First-principles data

DFT (r2SCAN) gives an O atom (bonded to 2 Ga and 1 Zn; 2.55 Å from the defect) at an O vacancy with one H 2.3 Å away (charge -1; as H on metal; the missing O was bonded to 2 Ga and 1 Zn; the metals nearest to the vacant site are Zn at 1.2 Å, Ga at 1.7 Å, Ga at 2.5 Å, Ga at 3.0 Å and Ga at 3.1 Å) in amorphous Ga-Zn mixed oxide with a molar Ga-to-Zn ratio of 2:1 (remark: not checked against measurements; a learned potential made the glass; metals trap two of the electrons; without the cell's charged background, about 0.2 eV higher per unit of positive charge; with the core hole its sign may differ) an initial-state O 1s binding-energy shift (relative to its element's mean in the defect-free film) of 0.23 eV and an initial-state O 1s binding-energy shift (relative to the same atom without the defect) of -0.05 eV.

DFT (r2SCAN) gives an O atom (bonded to 1 In, 1 Ga and 1 Zn; to 2 In, 1 Ga and 1 Zn without the defect; 3.02 Å from the defect) at an O vacancy with one H 4.6 Å away (charge +1; as H on metal; the missing O was bonded to 1 In and 3 Zn; the metals nearest to the vacant site are Zn at 1.9 Å, Zn at 2.3 Å, In at 2.6 Å, Zn at 2.9 Å and Ga at 3.2 Å) in amorphous InGaZnO4 (cooled at 270 K/ps) (remark: not checked against measurements; a learned potential made the glass; includes a lasting rearrangement of the glass; without the cell's charged background, about 0.2 eV higher per unit of positive charge; with the core hole its sign may differ) an initial-state O 1s binding-energy shift (relative to its element's mean in the defect-free film) of -0.04 eV and an initial-state O 1s binding-energy shift (relative to the same atom without the defect) of -0.19 eV.